DFT results

crystal; symmetry; case; method; calculated band gap [eV]; lab value
wurtzite CdS; P63mc; -; HSEsol; 2.1; band gap 2.4 eV (greenockite)
orthorhombic InGa2P3(110) slab; Cmc21; slab thickness = 7.7 Å; HSE06@PBE; 2.5; -